Lu5Ge3 (P63/mcm) by SCAN → a-axis lattice constant 8.194 angstrom, cell length c 6.134 angstrom; vs experiment: a = 8.24, c = 6.17 Å (hexagonal)
tiemannite (mercury selenide) by MS2 → a-axis lattice constant 6.151 angstrom; vs experiment: a = 6.084 Å (zincblende, 298 K)
B1 yttrium antimonide by r²SCANh → stiffness matrix element C33 154 GPa, stiffness matrix element C44 30.4 GPa, stiffness matrix element C66 30.4 GPa
aluminum nitride, r²SCAN-relaxed geometry by PBE0 → computed Eg^dir 6.33 eV; vs experiment: band gap 6.3 eV (2H wurtzite, direct)